Computed values

Hf at the coincidence boundary between Mo (001) and TiN (001), one solute atom per 0.79 nm², matched at 8:9 surface cells, rotated by 45°, TiN strained by -0.7% and -0.7% by r²SCAN (remark: not checked against measurements; an idealized interface, with no sites tried inside the TiN) -> free-surface segregation energy from a substitutional site in bulk Mo (negative if bound) (solute on the Mo fracture surface) -0.88 eV
As at the bcc Mo Σ3(110) twist grain boundary, one solute atom per 0.84 nm² by r²SCAN (remark: not checked against measurements) -> free-surface segregation energy from a substitutional site in bulk Mo (negative if bound) (solute at its most stable site on either fracture surface) -2.69 eV
Ni at the Mo(110)/TaN(0001) coincidence interface with Ta-terminated WC-type TaN, one solute atom per 1.05 nm², matched at 15:14 surface cells, rotated by 0.4°, TaN strained by 1.4% and -0.7% by r²SCAN (remark: not checked against measurements; an idealized interface, with no sites tried inside the TaN; the host has moments that may be an artifact) -> free-surface segregation energy from a substitutional site in bulk Mo (negative if bound) (solute on the TaN fracture surface) -1.20 eV
Zr at the coincidence interface of Mo(110) with bcc Ta(110), one solute atom per 0.63 nm², matched at 9:8 surface cells, rotated by 19.5°, Ta strained by 1.1% and 1.1% by r²SCAN (remark: not checked against measurements; an idealized interface, with no sites tried inside the Ta; an atom of the conductor has entered the other material) -> free-surface segregation energy from a substitutional site in bulk Mo (negative if bound) (solute on the Ta fracture surface) 0.54 eV